[r²SCAN] gallium nitride, Si-for-N substitution (Si_N), 0 charge state, slightly distorted from C3v to Cs: average Si–Ga bond length over 4 bonds to the defect Si = 2.231 Å, total magnetic moment (spin contribution) = 1 μ_B